{"formula": "Si0.5Ge0.5(100)-(2×1) with the dangling bond of every dimer atom saturated by one Cl", "case": "Ga atom (in C4H10Ga; bonded to 2 C, and to 2 Cl of the surface) of reacted GaEt3 (split into C4H10ClGa (with Cl from the slab, on Cl) and C2H5 (on Ge)), coverage = 0.82/nm2", "xc": "HSE06 ΔSCF on r2SCAN+rVV10 geometries", "remark": "its lab check passed, but had no case like this; one random arrangement of the alloy; its calibration, in a metal, may not carry over; other products may be lower", "core-level Ga 2p3/2 binding energy (from the vacuum level of the adsorbate-free surface, calibrated to one measured line) [eV]": 1122.87}
{"formula": "bare β-Ga2O3(010)", "case": "surface Ga atom (bonded to 5 O; 1.7 Å below the adsorbate-free surface's top heavy atom) beside reacted AlMe2Cl (split into CH3AlCl (on Ga and O) and CH3 (on Ga)), coverage 0.73 per nm²", "xc": "HSE06 ΔSCF on r2SCAN+rVV10 geometries", "remark": "its lab check passed, but had no case like this; the surface is metastable, as it has a lower form; its calibration, in a metal, may not carry over; other products may be lower", "core-level Ga 2p3/2 binding energy (from the vacuum level of the adsorbate-free surface, calibrated to one measured line) [eV]": 1123.72}
{"formula": "clean GaN(10-10) surface", "case": "surface Ga atom (bonded to 3 N, and to O of the adsorbate; level with the adsorbate-free surface's top heavy atom; one of 2 alike) beside reacted HCOOH (split into CHO2 (on Ga) and H (on N)), coverage = 1.01/nm2", "xc": "r2SCAN ΔSCF on r2SCAN+rVV10 geometries", "remark": "its lab check passed, but had no case like this; its calibration, in a metal, may not carry over; other products may be lower", "core-level Ga 2p3/2 binding energy (from the vacuum level of the adsorbate-free surface, calibrated to one measured line) [eV]": 1121.81}
{"formula": "pristine (001) facet of m-HfO2", "case": "Ga atom (bonded to 3 C, and to O of the surface) of intact adsorbed GaMe3, coverage = 0.95/nm2", "xc": "PBEsol ΔSCF on r2SCAN+rVV10 geometries", "remark": "its lab check passed, but had no case like this; the surface is metastable, as it has a lower form; its calibration, in a metal, may not carry over", "core-level Ga 2p3/2 binding energy (from the vacuum level of the adsorbate-free surface, calibrated to one measured line) [eV]": 1121.99}